Simulation summary

formula, symmetry, system, functional, remark, result
perovskite SrTiO3 with 3 Hf for Ti in 8 formula units, -, "one quasi-random cell, stress-free, space group P1, pseudocubic axes a ≤ b ≤ c, single domain at 0 K and fixed strain", LDA, "the same calculation in r2SCAN+rVV10 missed its lab check; the cell is polar, so this may be a frozen ferroelectric's response; omits the quantum motion that keeps real SrTiO3 non-polar", lowest principal static k-value 64.0; middle eigenvalue of the static dielectric tensor 95.7; largest principal static dielectric constant 99.3
gaseous WHF5, -, name: pentafluorohydridotungsten, binary-encounter-Bethe (BEB) theory on Hartree-Fock orbitals with an ωB97M-V threshold, not checked against measurements; Hartree-Fock's electronic state may differ from DFT's, σ_max (total electron-impact ionization) 8.27 Å²; electron energy at the peak of the ionisation cross section 123 eV
NTi₂, #136, "V_Ti–C complex, C with 6 Ti and 1 N neighbors", r2SCAN, "rough, from a coarse k-mesh", relaxation volume ΔV_rel 0.5 Å3
single-layer GeS with the SnS-type structure, -, "in a form with the polar displacement turned along the zigzag axis, on the polar form's lattice", PBEsol, not checked against measurements, ΔE vs. the polar structure 92.48 meV per 4-atom cell
HCHO/IrAl(110) with mixed Al/Ir termination, -, -, detailed balance with unit sticking on optB88-vdW//rev-vdW-DF2, the same calculation in rev-vdW-DF2 missed its lab check on binding energies, log10 k_des (s⁻¹) at 200 °C 4.3; log10 k_des (s⁻¹) at 300 °C 6.6; log10 k_des (s⁻¹) at 400 °C 8.2
surface reaction CH₃NCH_ads → CH₃N_ads + CH_ads at the Al-terminated (001) surface of θ-CuAl₂, -, -, RPBE//rev-vdW-DF2, -, barrier height from the adsorbed reactant to the transition state 1.12 eV
first transition state in the aqueous cleavage of the Si-H bond of Si(GeH3)(OH)2-H (a cluster model of SiGe) by water, -, "3 further explicit waters, in pure water, associative path; at this point: Si-O forms and 2 H transfers", ωB97M-V/SMD//B3LYP-D4, -, Si–H(leaving group) Wiberg bond index 0.82; IAO charge on the central Si atom 1.36 e; q_IAO(leaving H) -0.23 e; Wiberg index of the developing Si···O bond 0.51
3C-SiC (space group F-43m) doped with 1.5×10²¹ cm⁻³ Te occupying 3.12% of the Si sites, -, "neutral dopants in a periodic supercell, lattice constants fixed at the undoped r2SCAN values, -43m site symmetry, without SOC", LAK on r2SCAN geometries, "not checked against measurements; another form is close in energy, and other methods may prefer it", "EV(doped) − EV(undoped) with the host cores aligned -0.106 eV; spectral weight retained by the valence band edge 99 %; VBM weight on Te 0.8 %; conduction-band shift ΔEc relative to the undoped crystal, aligned at the host cores -0.288 eV; spectral weight retained by the conduction band edge 97 %; Te-projected weight of the conduction-band edge 13 %"
BN, P63mc, "slip by 1/3[-12-10] on (10-10), between atomic planes 1.47 Å apart", PBEsol on r2SCAN geometries, not checked against measurements; the true top may lie between two points, "unstable stacking-fault energy, also relaxed sideways 4376 mJ/m²"
HCHO adsorbed on Si-terminated Mo3Si(110), -, -, r2SCAN+rVV10//rev-vdW-DF2, the same calculation in rev-vdW-DF2 missed its lab check on binding energies, "harmonic ΔG_ads at 200 °C, 10 Pa -0.09 eV; harmonic ΔG_ads at 300 °C, 10 Pa 0.17 eV; harmonic ΔG_ads at 400 °C, 10 Pa 0.42 eV"
hexagonal La₂O₃, #164, "hydrogen–hydrogen complex (Hᵢ–Hᵢ), charge -1, spin 1/2, about C2 symmetry, nucleus: H with 6 O at 2.55 to 2.56 Å and 6 La at 2.63 to 2.66 Å, part of the defect, 3.96 Å from the atom with the most spin", DD-PBE0 on HSE06 geometries, this charge is never the stable one, isotropic hyperfine constant a of the ¹H nucleus 1.24 MHz; ¹H anisotropic hyperfine constant b (A∥ = a + 2b) 1.07 MHz; site spin magnetisation (Voronoi-cell integration) 0.000 electrons
Mo, #229, "isolated 0.89 nm thick (110) slab, 4 atomic layers thick, [11̄1̄] transport direction, T = 300 K", r2SCAN, not checked against measurements, ballistic conductance divided by width (Gb/W) 18.3 G₀/nm; specific ballistic conductance Gb/A 1.59 ×10¹⁵ S/m²; conductance per unit cross section relative to bulk in the ballistic limit 1.32; σ/σ_bulk (same constant τ) 1.07
gas-phase dissociation GeMe3(SiMe3) → GeMe3 + SiMe3, -, -, B2GP-PLYP-D3(BJ)//ωB97X-D3(BJ), not checked against measurements, bond dissociation energy at 0 K 3.28 eV
uncovered (111) face of copper, -, "C atom (in CO; bonded to O, and to 3 Cu of the surface) of reacted W(CO)6 (split into C5O5W (on Cu) and CO (on Cu)), areal coverage of 1.14 per square nanometer", r2SCAN on r2SCAN+rVV10 geometries, other products may be lower, "ground-state Bader charge of C 0.73 e; Bader atomic charge q(C) in the core-hole final state, hole charge counted 0.02 e; Bader electron gain ΔN of the adsorbate in response to core ionization (overestimates the transferred charge) 1.17"
wurtzite GaN with In on 25% of the cation sites, -, "stress-free, one quasi-random Ga36In12N48 cell, lowest unconstrained path found for polarization reversal in 48 formula units", HSE06 on r2SCAN+rVV10 geometries, not checked against measurements, ferroelectric switching energy barrier 106.5 meV per formula unit
Σ5 (430)/(100)[001] asymmetric tilt grain boundary in diamond-cubic Si, -, -, r2SCAN, not checked against measurements, W_sep 2.83 J/m^2